Q: What does LDA (VWN) give for Mn$_{2}$Co$_{2}$PdNi$_{3}$ in Pmm2, orthorhombic?
A: The density of states within about 0.2 eV of the Fermi energy is 1.373 states/eV per atom, the electron spin polarization in an energy window around E$_{F}$ is 25.38 % and the maximum site-projected spin moment is 3.060 Bohr magnetons.

Task: estimate the DFT-r2SCAN result for rock-salt TiC (+2% uniaxial strain parallel to [001]).
Answer: density of states within about 0.2 eV of the Fermi energy 0.129 states/eV per atom, ΔE vs. the undeformed cell 5.477 meV atom⁻¹ and longitudinal stress in uniaxial tension (+) or compression (−) 8.508 GPa

Task: estimate the PW91 result for Ti$_{4}$VCN$_{4}$ in R3m, rhombohedral.
Answer: density of states within about 0.2 eV of the Fermi energy 0.466 states/eV per atom

Q: What does LDA+SOC give for TiMoN$_{2}$ in P$\bar{6}$m2, hexagonal (P = 4 GPa) (remark: doubtful: the average over energy may be far from the value at the Fermi level itself, and can even change the other way)?
A: The density of states within about 0.2 eV of the Fermi energy is 0.578 states/eV per atom.

Q: What does DFT (LDA) give for Ag3Cu3Bi2 in Pmm2 (on the lattice of Ag3Cu3Sn2)?
A: The density of states within about 0.2 eV of the Fermi energy is 0.278 states/eV per atom.

Task: estimate the PBE+rVV10L result for C15 ZrMo$_{2}$ in Fd$\bar{3}$m, cubic.
Answer: density of states within about 0.2 eV of the Fermi energy 0.564 states/eV per atom

Task: estimate the DFT-PBE result for SnPb$_{5}$Si$_{2}$ in P3m1, trigonal.
Answer: density of states within about 0.2 eV of the Fermi energy 0.272 states/eV per atom

Q: What does WC give for Ni2AsBr in P-6m2 (at 10 GPa)?
A: The density of states within about 0.2 eV of the Fermi energy is 0.540 states/eV per atom and the average v$_{F}$ is 4.248 10⁵ m/s.

Task: estimate the DFT-PBE result for MoZrN2 in P-6m2 (on the lattice of HfZrN2).
Answer: density of states within about 0.2 eV of the Fermi energy 0.690 states/eV per atom

Q: What does DFT-PBEsol give for SnGeSi in Imm2, orthorhombic (biaxially strained by +1.6% in the (100) plane, cell otherwise fixed)?
A: The density of states within about 0.2 eV of the Fermi energy is 0.105 states/eV per atom, the ΔE vs. the undeformed cell is 5.474 meV atom⁻¹ and the mean in-plane stress σ$_{∥}$ (positive = tensile) is 2.232 GPa.

Task: estimate the AM05 result for CaCu5-type YNi$_{5}$.
Answer: density of states within about 0.2 eV of the Fermi energy 1.074 states/eV per atom, electron spin polarization in an energy window around E$_{F}$ -19.14 % and maximum site-projected spin moment 0.330 Bohr magnetons

Task: estimate the PBE+D3(BJ) result for ReSSe in R3m, rhombohedral (using the WSSe cell parameters).
Answer: density of states within about 0.2 eV of the Fermi energy 0.908 states/eV per atom, average v$_{F}$ 2.645 10⁵ m/s, G$_{VRH}$ 23.17 GPa, Hill-averaged Young's modulus 58.34 GPa, C$_{11}$ 82.96 GPa and C$_{12}$ 7.82 GPa